DFT results

Si DB (back bonds: 2 Ge, 1 O) near the HfO2/SiO2/Si0.75Ge0.25(001) interface (Si0.75Ge0.25 pseudomorphic to Si), 0.4 Å into the Si0.75Ge0.25 from interface 4, the lower (001) face of Si0.75Ge0.25 against SiO2, total charge 0, reaction: Si-H + H2S → Si-SH + H2
functional: RPBE
remark: one path at one site in one model; not checked against measurements
energy of the initial state with respect to a lone neutral passivated site and a free H2S molecule: 0.42 eV
saddle-point energy measured from the neutral passivated site and a gas-phase H2S molecule at infinite separation: 1.85 eV